DFT results

r²SCAN gives Ta6VMo5 (Immm) a plasma frequency of 5.24 eV, a rms Fermi velocity of 5.37 ×10⁵ m/s, a resistivity times mean free path of 10.5 ×10⁻¹⁶ Ω m², a lowest plasma frequency of 5.09 eV, a highest plasma frequency of 5.44 eV and a resistivity times mean free path along best axis of 9.68 ×10⁻¹⁶ Ω m².